| compound | space group | case | theory | remark | result |
|---|---|---|---|---|---|
| amorphous SiO₂ with a surface OH density of 4.1 nm⁻² | - | O atom (in a molecule with no bond to the surface; bonded to C and Si; one of 2 alike) of intact adsorbed (3-aminopropyl)triethoxysilane, adsorbed at a surface density of 0.69 × 10¹⁴ per cm² | r²SCAN ΔSCF on r²SCAN+rVV10 geometries | not checked against measurements; one small patch, and a learned potential made the glass; the surface is metastable, as it has a lower form | core-level O 1s binding-energy shift (relative to O bonded to C and Si in gaseous APTES) 0.42 eV |
| W | Im3̄m, cubic | N adatom on the (110) surface, unreconstructed vicinal (5 4 1̄) surface, steps along [11̄1], terrace width 11.6 Å, one N per 8.2 Å of step length, N at a step site, bound to 2 step-edge and 1 terrace W atoms | r²SCAN+rVV10 on rescaled PBEsol geometries | not checked against measurements | energy relative to the most stable terrace site 0.09 eV |
| clean β-Si₃N₄(0001) surface | - | surface Si atom (bonded to 3 N, and to C of the adsorbate; 0.2 Å below the adsorbate-free surface's top heavy atom; one of 3 alike) beside reacted SiMe4 (split into C4H9Si (on Si) and 3 × H (on N)), adsorbed at a surface density of 0.67 × 10¹⁴ per cm² | r²SCAN ΔSCF on r²SCAN+rVV10 geometries | its lab check passed, but had no case like this; the surface is metastable, as it has a lower form; other products may be lower | Si 2p3/2 binding energy (referenced to the vacuum level of the adsorbate-free surface, calibrated to one measured line) 107.06 eV; XPS chemical shift of Si 2p3/2 from the substrate component 0.25 eV; initial-state component of the Si 2p3/2 binding energy shift with respect to the substrate line 0.18 eV; final-state (screening) contribution to the Si 2p3/2 binding energy shift from the substrate line 0.07 eV |
| Rh | Fm3̄m, cubic | surface step with line direction [11̄2] on the (110) plane, non-reconstructed (7 5 1̄) vicinal slab, 1 ML step height, 6.5 Å terrace width | r²SCAN+rVV10 on rescaled PBEsol geometries | this method missed its lab check; run without spin, though a magnetic state lies lower | E_step per period along the step 298 meV; step formation energy β per unit length 64.1 meV/Å |
| rhodium at the Σ5 (310)[001] symmetric tilt grain boundary in bcc molybdenum | - | A = 0.78 nm² per solute | RPBE | only its sign in r2SCAN was checked against measurements | free-surface minus interface segregation energy per solute atom (Rice-Wang, negative = embrittling), with the most stable site on either fracture surface -0.68 eV |
| MgO | - | Znᵢ, with 1 × 10²⁰ cm⁻³ of charge-neutral defects | PBEsol (partly with r²SCAN force constants) + T-matrix and Boltzmann transport | the same calculation in r2SCAN missed its lab check | LTC at 300 K with the defect modelled as massless and altering only the interatomic force constants 30.9 W/mK |
| Ni | Fm3̄m, cubic | freestanding 2.2-nm-thick (111)-oriented thin film, 11-monolayer film, J ∥ [101̄], 300 K | GGA-PBEsol | not checked against measurements | width-normalized ballistic conductance at ΔEF = -0.2 eV 45.8 G₀/nm; width-normalized ballistic conductance at ΔEF = -0.1 eV 45.6 G₀/nm; width-normalized ballistic conductance at ΔEF = +0.1 eV 47.5 G₀/nm; width-normalized ballistic conductance at ΔEF = +0.2 eV 42.8 G₀/nm |
| hydrogen-passivated Si₀.₅Ge₀.₅(100)-2×1 surface (one H on each dimer atom) | - | O atom (in CH3O; bonded to C, and to Si of the surface) of reacted HCHO (turned into CH3O (with H from the slab, on Si)), adsorbed at a surface density of 0.82 × 10¹⁴ per cm² | r²SCAN ΔSCF on r²SCAN+rVV10 geometries | one random arrangement of the alloy; other products may be lower | O 1s binding energy (referenced to the vacuum level of the adsorbate-free surface, calibrated to one measured line) 536.42 eV |
| HfO₂ | Pca2₁, orthorhombic | (N_O–Sc_Hf) defect complex, charge +3, spin 1/2, on the O site with 3 Hf at a mean 2.10 Å, about C1 symmetry, nucleus: O with 1 N at 1.35 Å, 1 Sc at 2.27 Å and 2 Hf at 2.30 to 2.43 Å, 1.35 Å from the atom with the most spin | PBEsol on HSE06 geometries | the electron may be partly the host's own | ¹⁷O isotropic hyperfine coupling constant -10.4 MHz; ¹⁷O anisotropic HFCC A_aniso (A∥ = A_iso + 2A_aniso) -25.8 MHz; electric quadrupole interaction constant eQV_zz/h of O-17 -11.6 MHz; ∫(ρ↑ − ρ↓) dV over the atom's Voronoi cell 0.150 electrons |
| monoclinic Ga₂O₃ | - | Pd_Ga, charge 0, spin 1/2, on the Ga site with 6 O at a mean 2.00 Å, about C1 symmetry, nucleus: Pd with 6 O at 2.00 to 2.23 Å, part of the defect and with the most spin | PBEsol on HSE06 geometries | - | ∫(ρ↑ − ρ↓) dV over the atom's Voronoi cell 0.563 electrons |
| freestanding (111)-oriented HfO₂ thin film 6 cation layers thick, cut from the ferroelectric orthorhombic Pca2_1 phase | - | Ps ∥ c, OH⁻-covered positive face and H⁺-covered negative face (1 each), 2 Gd on Hf and 1 V_O per 45 Å² cell, dopants in the surface cation layer under the OH⁻ | r²SCAN+rVV10 | not checked against measurements; includes a lasting rearrangement of the host | mean effective coordination number (ECoN) of Gd 6.1; average length of the bonds formed by gadolinium 2.317 Å; average net Bader charge per Gd atom 2.13 e; Gd–Gd nearest-neighbour separation 3.50 Å; shortest Gd–V_O distance 3.40 Å; mean change of the bond vectors well away from the dopants 0.00 Å |
| a-Ga-Zn-O (cation ratio Ga:Zn = 1:5) | - | O atom (bonded to 4 Zn; 2.70 Å from the defect) at an O vacancy holding one H (charge -1; as H on metal; the missing O was bonded to 1 Ga and 2 Zn; nearest metals Ga at 1.5 Å, Zn at 1.5 Å, Zn at 1.9 Å, Zn at 3.1 Å and Zn at 3.2 Å) | r2SCAN meta-GGA | not checked against measurements; a learned potential made the glass; it may ionize in a larger cell; metals trap two of the electrons, and in HSE06 such forms are almost never as stable as charge +1; without the cell's charged background, about 0.2 eV higher per unit of positive charge; with the core hole its sign may differ | initial-state contribution to the O 1s binding energy shift from the average over O atoms in the defect-free film -0.25 eV; O 1s binding energy shift in the initial-state approximation, relative to the same atom without the defect -0.20 eV |
| B₂H₆ adsorbed on the clean La₂O₃(0001) surface of the hexagonal phase | - | molecular adsorption, coverage 0.83 nm⁻² | ωB97M-V//r²SCAN+rVV10 | not checked against measurements; at best metastable, as a reacted form is lower in r2SCAN+rVV10 | adsorption energy E_ads (negative = exothermic) -0.38 eV |
| the reaction SiClF2* → SiF2* + Cl* on Si-terminated HfSi(210) (axes b < c < a) | - | - | r²SCAN+rVV10//rev-vdW-DF2 | not checked against measurements | energy of reaction with all species adsorbed separately -0.03 eV |
| acid–base equilibrium [Y(C₂H₃O₂)(H₂O)₆]²⁺ ⇌ H⁺ + [Y(C₂H₃O₂)(OH)(H₂O)₅]⁺ in aqueous medium | - | ligand, in any protonation state: acetate | ωB97M-V/C-PCM//B3LYP-D4 with no outer waters and a literature proton hydration energy | the same calculation in ωB97M-V/SMD missed its lab check | pK_a at 25 °C 3.8 |
| Al/Y co-doped HfO₂ (3.12/3.12 cat.%, antipolar o-phase, Pbca) with 1.56% of its O sites vacant for charge balance | - | fully relaxed, single Hf₃₀AlYO₆₃ SQS | r2SCAN meta-GGA | not checked against measurements | shortest lattice parameter of the pseudocubic cell 5.012 Å; median of the three pseudocubic lattice parameters 5.073 Å; largest pseudocubic lattice parameter 5.224 Å |
| gaseous TaF4(NCO) | - | name: tetrafluoro(isocyanato)tantalum | G0W0@ωB97X-D3(BJ)//ωB97X-D3(BJ) | not checked against measurements | negative of the energy of occupied level 7 relative to vacuum, counted from the highest, degenerate levels grouped 17.2 eV; negative of the energy of occupied level 8 relative to vacuum, counted from the highest, degenerate levels grouped 17.3 eV; negative of the energy of occupied level 9 relative to vacuum, counted from the highest, degenerate levels grouped 17.4 eV; negative of the energy of occupied level 10 relative to vacuum, counted from the highest, degenerate levels grouped 17.4 eV; negative of the energy of occupied level 11 relative to vacuum, counted from the highest, degenerate levels grouped 17.8 eV; negative of the energy of occupied level 12 relative to vacuum, counted from the highest, degenerate levels grouped 18.2 eV |
| α-Al₂O₃ | - | (Mg_Al–Cuᵢ) defect complex, charge +1, spin 1/2, about C1 symmetry, nucleus: O with 3 Al at 1.87 to 2.08 Å, 1 Cu at 1.94 Å and 1 Mg at 2.08 Å, 1.94 Å from the atom with the most spin | r²SCAN on HSE06 geometries | - | ∫(ρ↑ − ρ↓) dV over the atom's Voronoi cell 0.097 electrons |
| Al₂O₃-covered Si(001) | - | Si atom (bonded to 1 H at 1.59 Å and 3 Si at 2.33 to 2.34 Å; bonded to the added H; 8.4 Å into the Si from the other interface) at interstitial H (charge +1; 7.8 Å into the Si from the interface) in a stack | HSE06 ΔSCF | atoms' shifts narrowly missed their lab check; one small model of the interface; the frozen core made Si's shifts 12% too large in test molecules | Si 2p binding energy minus its mean over interior atoms of the silicon without the defect 1.14 eV |
| hafnon (HfO₄Si) | - | (Si_Hf–v_O) defect complex, in the q = 0 charge state | r2SCAN meta-GGA | such values missed their lab check | initial-state ΔBE(O 1s) vs. defect-free crystal (single atom at r = 3.7 Å from defect center) -0.32 eV; initial-state O 1s core-level binding-energy shift relative to the perfect crystal, averaged over 2 atoms 3.8 Å from the defect center -0.39 eV |
| bare wurtzite ZnO(10-10) | - | Cl atom (in ClMoO2; bonded to Mo, and to Zn of the surface) of reacted MoO2Cl2 (split into ClMoO2 (on O and Zn) and Cl (on Zn)), coverage 0.75 per nm² | r²SCAN ΔSCF on r²SCAN+rVV10 geometries | not checked against measurements; other products may be lower | Cl 2p3/2 binding energy shift relative to Cl bonded to Mo in gas-phase MoO₂Cl₂ -2.69 eV; initial-state term of ΔEB(Cl 2p3/2) relative to Cl attached to Mo in MoO₂Cl₂ gas -1.41 eV; final-state contribution to the Cl 2p3/2 core-level shift relative to Cl bonded to Mo in gas-phase MoO₂Cl₂ -1.28 eV |
| a-Ga-Zn-O (cation ratio Ga:Zn = 5:1) | - | O atom (bonded to 2 Ga and 1 Zn; 3.53 Å from the defect) at an O vacancy holding one H (charge -1; as H on metal; the missing O was bonded to 2 Ga and 1 Zn; nearest metals Ga at 1.6 Å, Ga at 1.6 Å, Zn at 2.3 Å, Ga at 2.9 Å and Ga at 3.1 Å) | r2SCAN meta-GGA | such values missed their lab check; a learned potential made the glass; metals trap two of the electrons; the sign means little, as η is near 1 | ¹⁷O QCC (C_Q) 4.84 MHz; quadrupolar asymmetry 0.94 |
| interstitial H in amorphous In-Hf-Zn oxide (In:Hf:Zn = 3:1:2) | - | 145-atom sample no. 6 | HSE06 (relaxed in HSE06) | a learned potential made the glass; the activation energy is too high, to judge by measurements on In-Ga-Zn oxides; corrected for the glass's own relaxation | long-range Em from the lowest-energy site in the +1 charge state 1.70 eV |
| short-circuited TiN(111)/wz-Al₀.₆₇Sc₀.₃₃N(0001)/TiN(111) heterostructure with each electrode terminated by its Ti plane | - | 8 cation planes thick, ordered alloy with zigzag chains of the rarer cation, rock-salt TiN strained to fit the film, abrupt single-domain model, polarized from bottom to top, with one added H atom in the layer of cation plane 7 from the bottom, one per 55 Å², neutral cell | PBEsol on r²SCAN+rVV10 geometries | not checked against measurements; the electrode is strained by up to 5.6% | added-H formation energy with H₂ at 0 K as reference, no corrections 0.65 eV |
| atomic Cl adsorbed on Co/Si-terminated CoSi(100) precovered with 2.6 acac per nm² | - | 1.56 nm² cell, acac: acetylacetonate | rev-vdW-DF2 | this method missed its lab check on clean surfaces; the clean surface's cell may differ in width | adsorption energy difference from the bare surface (positive if weaker) 0.13 eV |
| bare Al(111) | - | band of the rock of CH3 bonded to Si (the highest in wavenumber of 3 such; 3 modes per cell) at the reacting site after the step SiMe3(NMe2) → SiMe3* + NMe2*, 1.1 nm² cell | r²SCAN+rVV10 | such values missed their lab check in r2SCAN+rVV10; the product may have lower forms | lowest harmonic frequency in the band 824 1/cm; highest harmonic normal-mode frequency within the band 841 1/cm |
| the aqueous oxidation of the In-P bond of In(OH)2(H2O)-PH2 (a cluster model of InP) by Cl2 | - | 3 further explicit waters, etchant at 1 mol/L, multistep oxidation | ωB97M-V/SMD//B3LYP-D4 | this method missed its lab check; a lower path may exist; the metal has fewer neighbors than in many solids, so may react far more easily than its film; the metal may hold too few waters; ωB97M-V's barriers on metals are below measured ones | gas-phase electronic contribution to the activation free energy at 25 °C 28.4 kJ/mol; continuum solvation contribution to the Gibbs energy of activation at 25 °C -24.5 kJ/mol; zero-point component ΔE_ZPE of the Gibbs activation energy at 25 °C -1.7 kJ/mol; finite-temperature enthalpy correction to the Gibbs free energy barrier (without ZPVE) at 25 °C -1.9 kJ/mol; contribution of the entropy of activation to ΔG‡ at 25 °C (−TΔS‡) 3.3 kJ/mol |
| elementary step *NH → *H + *N on Pt(111) | - | - | rev-vdW-DF2 | - | dTS(N-H), breaking bond 1.48 Å; absolute value of the transition-state imaginary frequency, frozen slab 1139 1/cm; net adsorbate charge at the transition state from Bader analysis -0.44 e; zero-point energy correction to the forward activation energy -0.17 eV |
| amorphous indium gallium zinc oxide with an atomic ratio of In:Ga:Zn = 1:4:1 | - | O atom (bonded to 2 In, 1 Ga and 1 Zn; 2.73 Å from the defect) at interstitial H (charge -1; as H on metal; nearest metals Ga at 1.6 Å, Zn at 1.8 Å, Ga at 2.8 Å, Ga at 2.9 Å and In at 3.1 Å) | LAK on r²SCAN geometries | such values missed their lab check; a learned potential made the glass; usually not the lowest form at this charge; includes a lasting rearrangement of the glass | ¹⁷O QCC (C_Q) 2.58 MHz |
| a-In-Ga-O (cation ratio In:Ga = 1:1) | - | O atom (bonded to 2 In and 1 Ga; 3.07 Å from the defect) at an O vacancy (charge 0; the missing O was bonded to 3 In and 1 Ga; nearest metals Ga at 1.5 Å, In at 2.0 Å, In at 2.4 Å, In at 2.5 Å and Ga at 3.5 Å) | LAK on r²SCAN geometries | such values missed their lab check; a learned potential made the glass | ¹⁷O QCC (C_Q) 3.57 MHz |
| 3C-CSi | F4̄3m, cubic | Mo_Si, 3C polytype, charge +1, spin 1/2, about D2d symmetry, nucleus: Si with 4 C at 1.87 to 1.90 Å, 3.13 Å from the atom with the most spin, mean of 8 alike | HSE06 hybrid DFT | the isotropic part lacks core polarization | smallest-magnitude principal value of the ²⁹Si hyperfine tensor -34.2 MHz; ²⁹Si A-tensor principal component of second-largest magnitude -34.5 MHz; ²⁹Si HF tensor principal value Aii (largest in magnitude) -42.6 MHz |
| hydroxylated anatase TiO₂(001) surface (4.7 terminal OH/nm²) | - | C atom (bonded to 3 H and C) of intact adsorbed EtCOOH, adsorbed at a surface density of 0.78 × 10¹⁴ per cm² | HSE06 ΔSCF on r²SCAN+rVV10 geometries | not checked against measurements; the real surface's full reconstruction is left out | C 1s binding energy shift referenced to gas-phase C2H5COOH (C bonded to 3 H and C) -0.54 eV |